Within r²SCAN, Si: the Si(001) surface with 1 B, 1 Cl and 4 H added, structure 96839f is found to have a ΔE vs. initial structure of -4.76 eV.